Relaxed structures from a DFT study of CH3 adsorbed on Al/Co-terminated CoAl(110) precovered with 6.6 Al(CH3) per nm²

They can include metastable forms and reference structures, such as a clean host or a free molecule. Learned potentials proposed many of the starting structures, and made any amorphous part.

A slab (Al38C7Co32H21), relaxed in rev-vdW-DF2 with the first 32 atoms held:
98
Lattice="9.8332 0 0 -3.2777 9.2708 0 0 0 22.5" pbc="T T F"
Al 0 0 6
Co 2.458 0 6
Al 4.917 0 6
Co 7.375 0 6
Co -0.819 2.318 6
Al 1.639 2.318 6
Co 4.097 2.318 6
Al 6.555 2.318 6
Al -1.639 4.635 6
Co 0.819 4.635 6
Al 3.278 4.635 6
Co 5.736 4.635 6
Co -2.458 6.953 6
Al 0 6.953 6
Co 2.458 6.953 6
Al 4.917 6.953 6
Co 0.819 1.159 8.007
Al 3.278 1.159 8.007
Co 5.736 1.159 8.007
Al 8.194 1.159 8.007
Al 0 3.477 8.007
Co 2.458 3.477 8.007
Al 4.917 3.477 8.007
Co 7.375 3.477 8.007
Co -0.819 5.794 8.007
Al 1.639 5.794 8.007
Co 4.097 5.794 8.007
Al 6.555 5.794 8.007
Al -1.639 8.112 8.007
Co 0.819 8.112 8.007
Al 3.278 8.112 8.007
Co 5.736 8.112 8.007
Al 4.907 0.008 10.023
Co 7.36 0.004 10.016
Al 1.641 2.329 10.019
Co 4.102 2.326 10.028
Al 6.548 2.327 10.028
Co 9.006 2.328 10.006
Al -1.629 4.627 10.023
Co 0.804 4.638 10.018
Al 3.274 4.623 10.025
Co 5.748 4.623 10.008
Co -2.439 6.946 10.017
Al 0.015 6.946 10.022
Co 2.455 6.968 10.003
Al 4.924 6.963 9.996
Co -0.812 9.251 9.998
Al 6.55 9.256 9.993
Co 0.789 1.094 11.936
Co 4.135 5.845 11.945
Al 8.213 1.145 11.968
Al 3.194 1.176 11.991
Al 1.73 5.752 12.001
Al 6.549 5.801 11.968
Al -1.617 8.09 12.019
Al 3.265 8.128 12.025
Co 5.708 1.187 12.108
Al 0.055 3.418 12.096
Co 2.451 3.452 12.088
Al 4.882 3.539 12.104
Co 7.394 3.475 12.105
Co -0.775 5.767 12.101
Co 0.828 8.109 12.106
Co 5.739 8.107 12.098
Al 0.115 0.097 13.909
Al 4.8 6.842 13.913
Al 4.72 0.146 13.975
Al 6.72 2.207 13.972
Al 8.049 4.753 13.971
Al 0.178 6.836 13.977
C 2.026 3.599 14.091
H 0.983 3.464 14.443
H 2.387 4.547 14.517
H 2.594 2.778 14.558
C 4.223 0.565 15.847
C 0.447 0.128 15.852
C 7.203 1.864 15.867
C 7.541 5.089 15.861
C 0.607 6.556 15.893
C 4.443 6.826 15.853
H 4.21 1.656 16.001
H 3.216 0.187 16.073
H 7.174 0.787 16.092
H 0.929 1.073 16.149
H 8.216 2.229 16.095
H 6.528 4.718 16.075
H 0.609 5.482 16.133
H 7.562 6.165 16.089
H 1.607 6.949 16.126
H 3.77 7.66 16.114
H -2.147 8.576 16.126
H 3.94 5.891 16.151
H 9.367 0.004 16.449
H 5.35 6.937 16.463
H 4.912 0.134 16.589
H 6.508 2.361 16.561
H -1.605 4.595 16.564
H -0.105 7.05 16.571

A slab (Al38C7Co32H21), relaxed in rev-vdW-DF2 with the first 32 atoms held:
98
Lattice="9.8332 0 0 -3.2777 9.2708 0 0 0 22.5" pbc="T T F"
Al 0 0 6
Co 2.458 0 6
Al 4.917 0 6
Co 7.375 0 6
Co -0.819 2.318 6
Al 1.639 2.318 6
Co 4.097 2.318 6
Al 6.555 2.318 6
Al -1.639 4.635 6
Co 0.819 4.635 6
Al 3.278 4.635 6
Co 5.736 4.635 6
Co -2.458 6.953 6
Al 0 6.953 6
Co 2.458 6.953 6
Al 4.917 6.953 6
Co 0.819 1.159 8.007
Al 3.278 1.159 8.007
Co 5.736 1.159 8.007
Al 8.194 1.159 8.007
Al 0 3.477 8.007
Co 2.458 3.477 8.007
Al 4.917 3.477 8.007
Co 7.375 3.477 8.007
Co -0.819 5.794 8.007
Al 1.639 5.794 8.007
Co 4.097 5.794 8.007
Al 6.555 5.794 8.007
Al -1.639 8.112 8.007
Co 0.819 8.112 8.007
Al 3.278 8.112 8.007
Co 5.736 8.112 8.007
Al 4.907 0.006 10.023
Al 1.646 2.335 10.008
Co 4.115 2.317 10.015
Al 6.559 2.315 10.014
Co 9.005 2.333 10.012
Al -1.632 4.631 10.024
Co 0.806 4.633 10.012
Al 3.286 4.639 9.992
Co 5.744 4.627 10.017
Al 4.908 6.944 10.035
Al -0.002 6.954 10.011
Co 2.464 6.968 10.014
Co 7.375 6.95 10.026
Co -0.814 9.26 10.003
Co 4.083 9.262 10.031
Al 6.548 9.262 9.995
Co 0.798 1.129 11.938
Al 1.638 5.801 11.936
Al 3.189 1.206 11.993
Al 8.211 1.155 11.97
Al 4.944 3.476 12.021
Co 2.5 3.559 12.002
Al 6.53 5.805 11.975
Al -1.622 8.107 12.021
Al 3.259 8.114 12.04
Co 5.704 1.173 12.11
Al 0.05 3.425 12.098
Co 7.379 3.483 12.106
Co 4.048 5.73 12.136
Co -0.803 5.777 12.102
Co 0.816 8.118 12.1
Co 5.738 8.117 12.114
H 2.636 3.607 13.714
C 3.483 4.427 13.729
Al 0.166 0.183 13.917
Al 4.706 0.141 13.974
Al 6.711 2.201 13.971
Al 8.036 4.754 13.972
Al 0.184 6.826 13.967
Al 4.905 7.006 13.965
H 4.293 3.904 14.289
H 3.036 5.109 14.468
C 0.759 6.412 15.823
C 0.474 0.22 15.868
C 4.215 0.473 15.868
C 7.153 1.892 15.884
C 7.591 5.112 15.875
C 4.576 6.933 15.911
H 4.103 1.557 16.038
H 0.828 5.32 15.961
H 1.75 6.84 16.033
H 7.147 0.817 16.118
H 1.04 1.124 16.145
H 8.147 2.288 16.136
H 6.584 4.751 16.132
H 7.627 6.19 16.095
H -0.022 9.269 16.119
H 4.177 5.964 16.247
H 3.84 7.707 16.189
H -2.202 8.618 16.176
H 9.381 0.201 16.457
H 5.489 7.139 16.487
H 4.964 0.103 16.583
H 6.426 2.375 16.555
H -1.533 4.618 16.557
H 0.069 6.796 16.59

A slab (Al38C7Co32H21), relaxed in rev-vdW-DF2 with the first 32 atoms held:
98
Lattice="9.8332 0 0 -3.2777 9.2708 0 0 0 22.5" pbc="T T F"
Al 0 0 6
Co 2.458 0 6
Al 4.917 0 6
Co 7.375 0 6
Co -0.819 2.318 6
Al 1.639 2.318 6
Co 4.097 2.318 6
Al 6.555 2.318 6
Al -1.639 4.635 6
Co 0.819 4.635 6
Al 3.278 4.635 6
Co 5.736 4.635 6
Co -2.458 6.953 6
Al 0 6.953 6
Co 2.458 6.953 6
Al 4.917 6.953 6
Co 0.819 1.159 8.007
Al 3.278 1.159 8.007
Co 5.736 1.159 8.007
Al 8.194 1.159 8.007
Al 0 3.477 8.007
Co 2.458 3.477 8.007
Al 4.917 3.477 8.007
Co 7.375 3.477 8.007
Co -0.819 5.794 8.007
Al 1.639 5.794 8.007
Co 4.097 5.794 8.007
Al 6.555 5.794 8.007
Al -1.639 8.112 8.007
Co 0.819 8.112 8.007
Al 3.278 8.112 8.007
Co 5.736 8.112 8.007
Al 4.91 0.008 10.026
Al 1.644 2.326 9.996
Co 4.109 2.313 9.997
Al 6.559 2.314 10.016
Co 8.998 2.317 10.004
Al -1.63 4.632 10.027
Co 0.811 4.644 9.997
Al 3.286 4.647 9.981
Co 5.754 4.644 10.015
Al 4.911 6.945 10.045
Co 7.375 6.941 10.05
Al -0.005 6.955 10.016
Co 2.461 6.973 10.015
Co -0.816 9.256 10.003
Al 6.543 9.254 10.003
Co 4.085 9.267 10.05
Co 0.785 1.111 11.944
Al 4.929 3.483 11.946
Al 1.64 5.808 11.943
Al 3.179 1.214 11.976
Al 8.185 1.175 12.035
Al 0.084 3.403 11.979
Co 2.515 3.561 11.98
Al -1.622 8.11 12.036
Co 5.693 1.188 12.134
Co 7.387 3.48 12.1
Co 4.049 5.728 12.129
Co -0.779 5.766 12.134
Al 6.565 5.776 12.055
Co 0.817 8.126 12.097
Al 3.256 8.115 12.057
Co 5.729 8.102 12.124
H 2.577 3.633 13.681
C 3.274 4.588 13.74
Al 0.12 0.174 13.926
Al 4.64 0.18 13.98
Al 6.434 2.437 13.991
Al -1.382 4.441 13.982
Al 0.161 6.877 13.989
Al 4.917 6.948 13.971
H 4.08 4.196 14.386
H 2.661 5.223 14.403
H 3.373 1.622 15.65
C 3.816 0.616 15.735
H 0.403 3.743 15.654
C -0.694 3.825 15.741
C 0.174 0.267 15.898
C 6.088 2.902 15.898
C 0.746 6.706 15.887
C 4.761 6.705 15.923
H 8.755 2.83 15.999
H -0.273 9.19 15.984
H 5.007 2.938 16.093
H 1.151 5.701 16.072
H 1.531 7.433 16.144
H 0.773 1.125 16.237
H 6.507 3.883 16.167
H 4.16 5.823 16.192
H 8.996 0.369 16.325
H -2.665 8.625 16.334
H 5.754 6.589 16.388
H 4.295 7.586 16.395
H 4.516 0.63 16.583
H 6.517 2.164 16.595
H -0.913 4.496 16.584
H -0.081 6.857 16.599

A slab (Al38C6Co32H18), relaxed in rev-vdW-DF2 with the first 32 atoms held:
94
Lattice="9.8332 0 0 -3.2777 9.2708 0 0 0 22.5" pbc="T T F"
Al 0 0 6
Co 2.458 0 6
Al 4.917 0 6
Co 7.375 0 6
Co -0.819 2.318 6
Al 1.639 2.318 6
Co 4.097 2.318 6
Al 6.555 2.318 6
Al -1.639 4.635 6
Co 0.819 4.635 6
Al 3.278 4.635 6
Co 5.736 4.635 6
Co -2.458 6.953 6
Al 0 6.953 6
Co 2.458 6.953 6
Al 4.917 6.953 6
Co 0.819 1.159 8.007
Al 3.278 1.159 8.007
Co 5.736 1.159 8.007
Al 8.194 1.159 8.007
Al 0 3.477 8.007
Co 2.458 3.477 8.007
Al 4.917 3.477 8.007
Co 7.375 3.477 8.007
Co -0.819 5.794 8.007
Al 1.639 5.794 8.007
Co 4.097 5.794 8.007
Al 6.555 5.794 8.007
Al -1.639 8.112 8.007
Co 0.819 8.112 8.007
Al 3.278 8.112 8.007
Co 5.736 8.112 8.007
Al 4.905 0.007 10.027
Co 7.362 0.002 10.015
Al 1.64 2.327 10.001
Co 4.12 2.311 10.015
Al 6.547 2.325 10.028
Co 9.003 2.331 10.01
Al -1.63 4.628 10.028
Co 0.797 4.642 10.014
Al 3.277 4.626 10.001
Co 5.747 4.622 10.01
Al 0.012 6.946 10.026
Co -2.445 6.951 10.015
Co 2.452 6.969 10.006
Al 4.92 6.961 10.006
Co -0.812 9.255 10.006
Al 6.552 9.263 10.006
Co 2.459 3.476 11.934
Co 0.799 1.128 11.958
Al 8.21 1.148 11.968
Al 3.189 1.203 12.021
Al 1.728 5.75 12.019
Co 4.118 5.825 11.959
Al 6.541 5.805 11.968
Al -1.621 8.099 12.024
Al 3.261 8.125 12.024
Co 5.708 1.179 12.111
Al 0.05 3.42 12.123
Al 4.867 3.533 12.124
Co 7.375 3.476 12.103
Co -0.79 5.773 12.11
Co 0.82 8.112 12.106
Co 5.737 8.112 12.111
Al 0.13 0.122 13.922
Al 4.79 6.83 13.923
Al 4.714 0.139 13.98
Al 6.712 2.204 13.973
Al 8.041 4.748 13.973
Al 0.207 6.812 13.98
C 0.455 0.117 15.867
C 4.228 0.494 15.868
C 7.192 1.862 15.868
C 7.57 5.084 15.872
C 0.704 6.447 15.863
C 4.478 6.833 15.87
H 4.139 1.582 16.026
H 0.791 5.359 16.015
H 3.256 0.044 16.112
H 7.18 0.784 16.086
H 8.197 2.242 16.105
H 6.566 4.704 16.112
H 7.585 6.161 16.094
H 1.679 6.894 16.102
H 3.817 7.674 16.141
H -2.162 8.545 16.133
H 0.961 1.045 16.177
H 3.977 5.903 16.183
H 9.37 0.009 16.46
H 5.401 6.944 16.455
H 4.962 0.109 16.591
H 6.485 2.343 16.561
H -1.553 4.599 16.558
H -0.024 6.83 16.593
